DFT results

When ClIn$_7$LiO$_{32}$V$_7$ (P1) is calculated with r²SCANh, the magnetic moment is 0.0 μB per atom. When Fe$_2$Ga (P6$_2$22) is calculated with r2SCAN meta-GGA, the largest local moment is 2.68 μ_B, the saturation magnetization is 1.55 T, the absolute spin polarisation at the Fermi level is 4 % and the energy by which FM order is favored over the best competing order is 119 meV per magnetic atom. We ran r2SCAN meta-GGA on LuMo3 (P4/nmm) and found that its magnetic moment is 0.0 μB per atom. When Ba$_4$Cu$_4$La$_2$O$_{17}$Ta$_2$ (P4/mmm) is calculated with r2SCAN meta-GGA (remark: the crystal is unstable), the O$_2$ release energy is 0.84 eV per molecule. When Ni$_9$WZn$_2$ (I4/mmm) is calculated with r2SCAN meta-GGA (remark: the magnetic order is undecided), the largest local moment is 0.59 μ_B, the saturation magnetization is 0.00 T, the absolute spin polarisation at the Fermi level is 0.00 % and the energy by which FM order is favored over the best competing order is -2 meV per magnetic atom. We ran r2SCAN meta-GGA on Co$_4$HfSi$_2$ (P4$_2$/mnm) and found that its largest local moment is 1.47 μ_B, its saturation magnetization is 0.73 T, its absolute spin polarisation at the Fermi level is 22 % and its energy by which FM order is favored over the best competing order is 17 meV per magnetic atom. We ran r2SCAN meta-GGA on As$_4$Mg$_{23}$N$_8$Sb$_4$Zn (Amm2) and found that its B$_0$ is 90 GPa. When Tl2Sr3O4 (P-3m1) is calculated with r²SCAN+rVV10, the volumetric mass density is 7.16 g/cm³, the decomposition energy ΔE$_d$ (compound minus competing phases) is 0 meV atom⁻¹ and the E$_{coh}$ is 4.71 eV per atom.